Calculated properties

r2SCAN predicts that Fe incorporated on the Ni sublattice in Ru$_{4}$NiAl$_{5}$ (P4/mmm, No. 123) (1 in 4) (remark: doubtful) has a cell spin magnetic moment of 2.488 μB.
PBEsol predicts that Ni incorporated on the Cu sublattice (2-fold site) in copper antimony disulfide (CuSbS$_{2}$) (P$\bar{1}$, No. 2) (1 in 8) has a cell spin magnetic moment of 1 μB and a maximum atom-resolved spin moment of 0.476 μB.
PBEsol predicts that Sn incorporated on the Sc sublattice in delafossite ScCuO$_{2}$ (R$\bar{3}$m, No. 166) (1 in 13) has a cell spin magnetic moment of 1 μB and a maximum atom-resolved spin moment of 0.192 μB.
LDA predicts that Ti incorporated on the Ga sublattice in 2H delafossite copper gallium oxide (1 in 8) (remark: doubtful) has a cell spin magnetic moment of 0.000 μB and a maximum atom-resolved spin moment of 0.000 μB.
PBEsol gives Ag incorporated on the Zr sublattice (8-fold site) in Zr$_{3}$GeO$_{8}$ (I$\bar{4}$2m, No. 121) (1 in 6) a cell spin magnetic moment of 1 μB and a maximum atom-resolved spin moment of 0.235 μB.
r2SCAN predicts that nickel pyrovanadate (Ni$_{2}$V$_{2}$O$_{7}$) (C2, No. 5) has a cell spin magnetic moment of 12 μB and a maximum atom-resolved spin moment of 1.665 μB.
sX-LDA predicts that P substituting for S (next to 1 Pd and 2 Sn) in PdSnS4 (C2/m) (1 in 36) (remark: doubtful) has a cell spin magnetic moment of 1 μB.
PBEsol gives the point defect Bi_Te (site 3 of 3) in Hg₅SSeTe₃ (#8) (1 in every 9 substituted) (remark: doubtful) a cell spin magnetic moment of 0.380 μB and a maximum atom-resolved spin moment of 0.060 μB.
r2SCAN+rVV10 gives In incorporated on the Zr sublattice in polar orthorhombic zirconia (1 in 8) a cell spin magnetic moment of 1 μB.
r2SCAN gives a neutral P vacancy (site 3 of 7) in InGa$_{3}$Al$_{3}$P$_{7}$ (R3m, No. 160) (42-atom cell) a cell spin magnetic moment of 1 μB and a maximum atom-resolved spin moment of 0.091 μB.
r2SCAN+D4 gives a neutral Ca vacancy in PbFCl-type CaHCl (P4/nmm) (48-atom cell) a cell spin magnetic moment of 2 μB and a maximum atom-resolved spin moment of 0.260 μB.
PBEsol gives a neutral O vacancy (3-fold site) in Na$_{2}$ScCrO$_{4}$ (P2/m, No. 10) (32-atom cell) a cell spin magnetic moment of 12 μB and a maximum atom-resolved spin moment of 2.542 μB.